Calculated properties

Within HSE06, NiPtCoFe (I-4m2) (remark: doubtful: the cells may be in different spin or electronic states, so their differences needn't come from the stated change) is found to have a density of states within about 0.2 eV of the Fermi level of 0.314 states/eV per atom and a spin polarisation near the Fermi level of -38.46 %.
Within r2SCAN+SOC, the (10-10) surface of Al3PtMg3Ge2 (P-62m) (t_film = 5.8 Å) is found to have a density of states within about 0.2 eV of the Fermi level of 0.320 states/eV per atom.
The (110) surface of Al2NiPt (Fm-3m) (t_film = 10.5 Å) was studied in HSE06, where its density of states within about 0.2 eV of the Fermi level equals 0.338 states/eV per atom.
The (010) surface of AuAsTe (Cm) (t_film = 6.0 Å) was studied in LDA, where its density of states within about 0.2 eV of the Fermi level equals 0.100 states/eV per atom.
The (110) surface of Co2ZnSi (P4/mmm) (3.8 Å film) was studied in LDA, where its density of states within about 0.2 eV of the Fermi level equals 1.257 states/eV per atom.
Within r²SCAN, Ni3Rh (Pmmn) is found to have a density of states within about 0.2 eV of the Fermi level of 1.207 states/eV per atom, a spin polarisation near the Fermi level of -73.86 % and a largest spin moment on one atom of 0.980 μB.
Hf2TaSe6 (C2/m) was studied in LDA, where its density of states within about 0.2 eV of the Fermi level equals 0.328 states/eV per atom.
Within GGA-PBEsol, PdAu2Al6 (Immm) is found to have a density of states within about 0.2 eV of the Fermi level of 0.322 states/eV per atom.
The (100) surface of CrCuSrAs2 (I-4m2) (t_film = 8.0 Å) was studied in GGA-PBEsol, where its density of states within about 0.2 eV of the Fermi level equals 0.410 states/eV per atom, its spin polarisation near the Fermi level equals 96.80 % and its largest spin moment on one atom equals 3.066 μB.
The (11-20) surface of Cu3Sn (P63/mmc) (11.0 Å film) was studied in r²SCAN, where its density of states within about 0.2 eV of the Fermi level equals 0.364 states/eV per atom.
The (10-10) surface of InZrSc (P6_3/mmc) (t_film = 17.3 Å) was studied in HSEsol+SOC (remark: doubtful: the cells may differ in a second way, such as a distortion that only some of them made, so their differences needn't come from the stated change), where its density of states within about 0.2 eV of the Fermi level equals 0.722 states/eV per atom.
The (110) surface of Ag3La5 (P4/mmm) (t_film = 13.3 Å) was studied in HSEsol, where its density of states within about 0.2 eV of the Fermi level equals 0.839 states/eV per atom.
The (110) surface of Pt5Cr (P4/mmm) (t_film = 5.7 Å) was studied in r²SCAN, where its density of states within about 0.2 eV of the Fermi level equals 1.284 states/eV per atom, its spin polarisation near the Fermi level equals 28.21 % and its largest spin moment on one atom equals 3.727 μB.
Within HSE06, the (010) surface of Pd3Pt4 (Immm) (t_film = 7.8 Å) is found to have a density of states within about 0.2 eV of the Fermi level of 1.069 states/eV per atom.
A sheet of AgGeSeS2 (C2/m) (1 layer) was studied in HSE06+D3(BJ), where its density of states within about 0.2 eV of the Fermi level equals 0.529 states/eV per atom.
Within r2SCAN+SOC, the (001) surface of NbWB (Cmcm) (6.3 Å film) is found to have a density of states within about 0.2 eV of the Fermi level of 0.480 states/eV per atom.